MgBe$_2$Zn$_2$S$_5$ in R3m, (11-20)-oriented surface, 5.5 Å thick film / DFT-HSE06 / ionization potential: 6.86 eV
Sn$_2$PtS$_4$Se$_2$ in Cm, sheet, 2L / HSE06+D3 (remark: doubtful) / ionization potential: 6.57 eV
ReTe$_2$, neutral Te monovacancy (site 1 of 4) in a sheet, supercell size: 36 atoms / DFT-HSE06 (remark: doubtful) / ionization potential: 4.68 eV
SrAs$_2$O$_6$ in P6$_3$/mcm, (10-11)-oriented surface, 5.9 Å thick film / HSE03 / ionization potential: 8.10 eV
Ca$_2$SF$_2$, (11-20) film, ≈10-Å-thick layer, indices in the ordered crystal's lattice basis / HSEsol / ionization potential: 5.24 eV
ZrPbO$_4$ in I4$_1$md, (110)-oriented surface, 7.4 Å thick film / DFT-r2SCAN / ionization potential: 7.82 eV
MgPSe$_3$ in R-3, sheet, 2L / r2SCAN+D3(BJ) / ionization potential: 6.25 eV
ordered Mg$_{0.2}$Cd$_{0.4}$Hg$_{0.4}$S in I-4m2, (100)-oriented surface, 8.3 Å thick film / DFT-r2SCAN / ionization potential: 6.10 eV